DFT results

[SevenNet-l3i5 (machine-learned potential)] orthorhombic Ag1 Cu4 Ni2 Pt1 in #25: bulk modulus = 150 GPa